When the initial uptake of tricarbonyl(trimethylenemethane)ruthenium after the inhibitor aniline (100 Pa; a layer with a one-molecule gap in each cell wherever it stays) on clean Ru(0001) versus hydroxylated monoclinic ZrO2(-111) with bridging OH at 4.5 per nm² (P_prec = 10 Pa) is calculated with transition-state theory on r2SCAN+rVV10 (no better than guessing on published processes) (remark: this method missed its lab check on sticking probabilities; first steps on ideal surfaces, not a film's selectivity; the limits are for a further step that takes 1 s or no time; this approach missed its lab check on selectivity; uptake on Ru(0001) may be too high), the lower limit of log10 of the uptake-rate ratio Ru(0001)/ZrO2 at 150 °C is 6.5 and the upper limit of the common logarithm of the uptake rate on Ru(0001) divided by that on ZrO2, 150 °C is 15.3.